First-principles data

compound & symmetry & theory & heat of formation [eV/atom] \\
\hline
Ba2SiGeTe6 & P1, triclinic & MS0 & -0.78 \\